First-principles data

orthorhombic antipolar HfO2 (space group No. 61, Pbca) containing silicon on 6.25% of its cation sites (on a (001) polar-phase template at -1% epitaxial strain, in its own energetically favored orientation, one Hf30Si2O64 quasirandom configuration) was studied in r²SCAN+rVV10, where its mean net Bader charge of Si equals 3.27 e, its mean net Bader charge of Hf equals 2.73 e and its mean net Bader charge of O equals -1.38 e. ZrO2 in the tetragonal P42/nmc phase with 6.25% silicon substitution on the cation sublattice (on a (001) polar-phase template at -1% epitaxial strain, in its own energetically favored orientation, one Zr30Si2O64 quasirandom configuration) was studied in r²SCAN+rVV10 (remark: the tetragonal cell is distorted, and is tetragonal only on average), where its mean net Bader charge of Si equals 3.31 e, its mean net Bader charge of Zr equals 2.69 e and its mean net Bader charge of O equals -1.37 e. Within r²SCAN+rVV10, Hf0.5Zr0.5O2 in the tetragonal P42/nmc phase with 6.25% silicon substitution on the cation sublattice (on a (001) polar-phase template at -3% epitaxial strain, in its own energetically favored orientation, one Hf15Zr15Si2O64 quasirandom configuration) (remark: the tetragonal cell is distorted, and is tetragonal only on average) is found to have a mean net Bader charge of Si of 3.32 e, a mean net Bader charge of Hf of 2.73 e, a mean net Bader charge of Zr of 2.69 e and a mean net Bader charge of O of -1.37 e. Within r²SCAN+rVV10, polar orthorhombic (Pca21) HfO2 with Si on 9.38% of the cation sites (stress-free, one quasi-random Hf29Si3O64 cell) (remark: the polar phase is strongly distorted) is found to have a mean net Bader charge of Si of 3.31 e, a mean net Bader charge of Hf of 2.73 e and a mean net Bader charge of O of -1.39 e. the tetragonal P42/nmc phase of ZrO2 with 12.5% of its cations replaced by Si atoms clustered on adjacent sites (Zr28Si4O64 supercell, cell shape and volume relaxed to zero stress) was studied in r²SCAN+rVV10 (remark: the tetragonal cell is distorted, and is tetragonal only on average), where its mean net Bader charge of Si equals 3.31 e, its mean net Bader charge of Zr equals 2.70 e and its mean net Bader charge of O equals -1.39 e. Within r²SCAN, a random diamond-cubic Si0.667Ge0.333 alloy is found to have a mean Bader charge per Si atom of 0.12 e and a mean Bader charge per Ge atom of -0.25 e.